Task: estimate the r2SCAN+rVV10 on rev-vdW-DF2 geometries result for single Re atom on unsupported 1H-phase TaS2 monolayer with one Ta atom removed (remark: not checked against measurements; the top is a crossing of two electronic states; a trap on the path costs more to leave; leaving the opening costs more; noisy, as this method makes the sheet falsely magnetic; this method shows no barrier at that structure).
Answer: barrier to pass through the sheet from where it lands -0.10 eV

Task: estimate the ωB97M-V/SMD//B3LYP-D4 result for the aqueous Si(OH)F2-OSiH3 + HF2⁻ reaction (Si–O cleavage, SiO2 cluster model) (6 added explicit waters, c(etchant) = 1 mol/L, along the associative path) (remark: this method missed its lab check).
Answer: gas-phase electronic part of the Gibbs energy barrier at 25 °C -15.8 kJ/mol, continuum solvation part of the Gibbs energy barrier at 25 °C 47.1 kJ/mol, zero-point part of the Gibbs energy barrier at 25 °C -1.8 kJ/mol, thermal enthalpy part of the Gibbs energy barrier at 25 °C -1.0 kJ/mol and entropic (-TΔS) part of the Gibbs energy barrier at 25 °C 0.7 kJ/mol

Q: What does transition-state theory on rev-vdW-DF2//r2SCAN+rVV10 give for the reaction Al(CH3)3(g) → Al(CH3)2* + CH3* (dissociative adsorption; Al(CH3)2 goes to the N atom and CH3 to the Al atom) at two bonded surface atoms (bare Al and bare N) on clean (10-10) surface of AlN (1.23 nm² surface cell) (remark: r2SCAN+rVV10 missed its lab check on barriers)?
A: The log10 of the rate constant of crossing the barrier in s⁻¹ (from the adsorbed state, 1100 °C) is 12.1, the log10 of the rate constant of crossing the barrier in s⁻¹ (from the adsorbed state, 1350 °C) is 12.1 and the log10 of the rate constant of crossing the barrier in s⁻¹ (from the adsorbed state, 1600 °C) is 12.1.

Q: What does HSE06 on r2SCAN geometries give for an O atom (bonded to 2 In and 2 Zn; 3.60 Å from the defect) at interstitial H (charge +1; as a hydroxyl; nearest metals Zn at 2.5 Å, Zn at 2.6 Å, In at 2.8 Å, Zn at 2.9 Å and Zn at 3.0 Å) in In-Ga-Zn oxide (amorphous, 2:1:2 metal atomic ratio) (remark: such values missed their lab check; a learned potential made the glass)?
A: The quadrupole coupling C_Q of ¹⁷O is -1.86 MHz.

Task: estimate the PBEsol ΔSCF on r2SCAN+rVV10 geometries result for a surface O atom (bonded to Si, and to Al of the adsorbate; 0.4 Å below the adsorbate-free surface's top heavy atom) beside reacted AlMe3 (split into C2H6Al (on O) and CH3 (on Si)) on amorphous SiO2 with a surface Si-CH3 density of 4.1 nm⁻² (coverage 0.69 × 10¹⁴ cm⁻²) (remark: its lab check passed, but had no case like this; one small patch, and a learned potential made the glass; other products may be lower).
Answer: core-level O 1s binding energy (from the vacuum level of the adsorbate-free surface, calibrated to one measured line) 536.33 eV and core-level O 1s binding-energy shift (relative to the substrate's own line) -0.98 eV

Q: What does LAK on r2SCAN geometries give for an O atom (bonded to 1 In and 2 Ga; 3.95 Å from the defect) at an O vacancy holding one H (charge -1; as H on metal; the missing O was bonded to 1 Ga and 3 Zn; nearest metals Zn at 1.7 Å, Zn at 1.8 Å, Zn at 2.3 Å, Ga at 2.8 Å and In at 3.5 Å) in In-Ga-Zn oxide (amorphous, 1:2:1 metal atomic ratio) (remark: such values missed their lab check; a learned potential made the glass; metals trap two of the electrons, and in HSE06 such forms are almost never as stable as charge +1)?
A: The quadrupole coupling C_Q of ¹⁷O is 5.39 MHz.

Q: What does r2SCAN give for a single F-for-O substitution in an amorphous oxide with cation composition In:Ga:Zn = 1:4:1 (on a host O site, original nearest neighbours Ga (1.82 Å), Ga (1.83 Å) and Zn (2.02 Å)) (remark: a learned potential made the glass; not checked against measurements; one site in one model)?
A: The reaction energy of filling the O vacancy (negative if favourable) (from ½F2, charge 0 when empty and +1 when filled, Fermi level at the conduction band minimum) is -3.95 eV and the reaction energy of filling the O vacancy (negative if favourable) (from ½F2, charge +2 when empty and +1 when filled, Fermi level at the conduction band minimum) is -5.20 eV.

Q: What does r2SCAN give for an O vacancy near the interface of monoclinic HfO2(001) on amorphous SiO2 (1.7 Å into the monoclinic HfO2 from interface 2, at a site bonded to 3 Hf) (remark: one site in one model; the same calculation in HSE06 missed its lab check)?
A: The transition level above valence band of monoclinic HfO2 (+1/0) is 3.41 eV.

Task: estimate the LAK ΔSCF on r2SCAN geometries result for an O atom (neighbours In at 2.10 Å (which has 5 O), In at 2.16 Å (5 O), In at 2.22 Å (6 O); 3.62 Å from the defect) at an O vacancy holding one H (charge -1; as H on metal; the missing O was bonded to 3 In and 1 Ga; nearest metals In at 2.0 Å, Ga at 2.1 Å, In at 2.5 Å, In at 3.3 Å and In at 3.6 Å) in amorphous In-Ga oxide (In:Ga = 3:1) (remark: not checked against measurements; a learned potential made the glass; it may ionize in a larger cell; metals trap two of the electrons, and in HSE06 such forms are almost never as stable as charge +1; includes a lasting rearrangement of the glass; without the cell's charged background, about 0.2 eV higher per unit of positive charge).
Answer: core-level O 1s binding-energy shift (relative to its element's mean in the defect-free film) -0.37 eV

Q: What does r2SCAN-D4//rev-vdW-DF2 give for solid Zn(acac)2(py) (molecular crystal, space group P21/c, Z = 4 in the primitive cell) (remark: the same calculation in rev-vdW-DF2 missed its lab check on differences between like compounds)?
A: The static sublimation energy (no vibrations) is 152.9 kJ/mol, the sublimation enthalpy at 298 K (estimated as the static energy minus 2RT) is 148.0 kJ/mol and the D4 dispersion part of the static sublimation energy is 83.8 kJ/mol.

Q: What does HSE06 give for a vacancy of Sn in rutile SnO2 (space group P42/mnm) (charge -1, spin 1/2, about C1 symmetry, nucleus: O with 1 O at 1.31 Å and 2 Sn at 2.25 to 2.26 Å, 1.31 Å from the atom with the most spin) (remark: the state is in doubt)?
A: The net p spin on the atom (in its PAW sphere) is 0.281 electrons.

Q: What does r2SCAN give for decohesion between adjacent (110) planes in NiAl (space group Pm-3m) (both surfaces Ni–Al terminated, initial interplanar distance 2.02 Å at the cleavage plane)?
A: The density of broken bonds is 69.1 per nm² and the longitudinal elastic stiffness along the plane's normal is 324 GPa.

Q: What does ωB97M-V/SMD//B3LYP-D4 give for the second intermediate in the aqueous cleavage of the Si-O bond of SiF3-OSi(CH3)3 (a cluster model of a silylated oxide or low-k film) by HF with H3O⁺ (3 further explicit waters, etchant at 1 mol/L, its parts already together, associative path; at this point: adduct)?
A: The Si-O Wiberg bond order (bond to the leaving group) is 0.46, the intrinsic atomic orbital charge on the central Si is 2.08 e and the intrinsic atomic orbital charge on the leaving O is -0.82 e.

Q: What does RPBE on r2SCAN geometries give for slip by 1/3[11-20] on (0001) in Ti2AlC (space group P63/mmc) (between atomic planes 2.28 Å apart) (remark: not checked against measurements)?
A: The unstable stacking fault energy (also relaxed sideways) is 673 mJ/m².

Task: estimate the PBEsol + defect scattering theory result for interstitial N in Nb3Al (space group Pm-3n) (remark: not checked against measurements; the lattice has imaginary phonons in one or more functionals; may not be converged with the cell's size; may depend on the cell's size).
Answer: residual resistivity in the dilute limit 53.4 μΩ cm per at.%

Task: estimate the LAK on r2SCAN geometries result for an O atom (neighbours Ga at 1.84 Å (which has 3 O), Zn at 1.93 Å (4 O), In at 2.10 Å (6 O); 3.04 Å from the defect) at an O vacancy (charge +1; the missing O was bonded to 2 Ga and 1 Zn; nearest metals Ga at 1.6 Å, Zn at 1.7 Å, Ga at 2.1 Å, Zn at 3.6 Å and Zn at 3.6 Å) in melt-quenched amorphous InGaZnO4 (quench rate 3 K/ps) (remark: not checked against measurements; a learned potential made the glass; this form is never the stable one in HSE06).
Answer: isotropic ¹⁷O hyperfine coupling -42.6 MHz, principal ¹⁷O hyperfine value (smallest in size) -31.4 MHz, principal ¹⁷O hyperfine value (middle in size) -31.7 MHz and principal ¹⁷O hyperfine value (largest in size) -64.7 MHz

Q: What does HSE06 give for tetragonal (P42/nmc) ZrO2 with Ce on 6.25% of the cation sites, the dopants occupying adjacent cation planes in turn, normal to the c axis of the polar phase (Zr30Ce2O64 cell at its equilibrium lattice parameters) (remark: not checked against measurements)?
A: The shortest edge of the pseudocubic cell is 5.096 Å, the middle edge of the pseudocubic cell is 5.097 Å and the longest edge of the pseudocubic cell is 5.219 Å.

Task: estimate the r2SCAN + dilute-defect thermodynamics result for an Al interstitial in CuAl (space group C2/m) (lowest-energy non-dumbbell interstitial found, in an open site, β = 125°) (remark: not checked against measurements).
Answer: effective (Arrhenius) formation energy at 300 °C (stoichiometric crystal) 1.55 eV, effective (Arrhenius) formation energy at 300 °C (0.2 at.% excess Al) 1.28 eV and effective (Arrhenius) formation energy at 300 °C (0.2 at.% excess Cu) 1.76 eV

Q: What does HSE06 give for a Ga dangling bond (backed by three N) near the interface of SiO2 on the polar faces of Al0.25Ga0.75N (0.6 Å into the Al0.25Ga0.75N from interface 1, the metal face, (0001), of Al0.25Ga0.75N against SiO2, total charge 0, reaction: Ga• + HF → Ga-F + H) (remark: one path at one site in one model; the released atom ends up bonded, not free; an end point may not be fully relaxed; the start is hardly a minimum; the path dips below its end; not checked against measurements)?
A: The reaction energy (final less initial state) is -1.03 eV.

Q: What does r2SCAN+rVV10 give for single Ti atom on unsupported 1H-phase WSe2 monolayer with one W atom removed (remark: this method missed its lab check)?
A: The binding energy (at its deepest site, against the free atom, positive if bound) is 11.27 eV, the energy relative to bulk Ti (at its deepest site) is -6.40 eV and the energy relative to an adatom on the pristine sheet (at its deepest site) is -9.73 eV.

Task: estimate the r2SCAN result for an In atom (bonded to 6 O; to 5 O without the defect; 2.53 Å from the defect) at interstitial H (charge -1; as a hydroxyl; nearest metals Ga at 2.3 Å, In at 2.5 Å, In at 2.5 Å, In at 2.8 Å and Ga at 2.9 Å) in amorphous In-Ga-Zn oxide (In:Ga:Zn = 3:1:1) (remark: not checked against measurements; a learned potential made the glass; it may ionize in a larger cell; metals trap two of the electrons, and in HSE06 such forms are almost never as stable as charge +1; includes a lasting rearrangement of the glass; without the cell's charged background, about 0.2 eV higher per unit of positive charge; with the core hole its sign may differ).
Answer: initial-state In 1s binding-energy shift (relative to its element's mean in the defect-free film) -0.11 eV and initial-state In 1s binding-energy shift (relative to the same atom without the defect) -0.28 eV

Task: estimate the r2SCAN+rVV10 on rev-vdW-DF2 geometries result for an ordered monolayer of the thiol C2H6S (R-SH → RS* + H*, R = ethyl, H* on a surface anion) on (001) face of bare monoclinic HfO2 (2.53 molecules/nm², 2 per cell) (remark: this kind of calculation missed its lab check; such changes were mostly too negative).
Answer: change in work function on coating (the step in the vacuum level, with no band bending) -0.86 eV

Task: estimate the ωB97M-V//ωB97X-D3(BJ) result for the gas-phase dissociation SiMe2(OSiMe3)2⁺ → SiMe2(OSiMe3) + OSiMe3⁺ (rearranged) (parent molecule: octamethyltrisiloxane) (remark: not checked against measurements).
Answer: dissociation energy at 0 K 3.15 eV

Q: What does CCSD(T)//ωB97X-D3(BJ) give for the fragmentation of an isolated Si(SiH3)Cl3 molecule into SiCl3⁻ and SiH3 upon electron attachment (remark: not checked against measurements)?
A: The thermochemical threshold energy at 0 K is 0.41 eV.